Simulation summary

Crystal; Space group; Functional; Formation enthalpy [eV atom⁻¹]
GaZn₂La₆; Fmmm, orthorhombic; DFT-r2SCAN; -0.31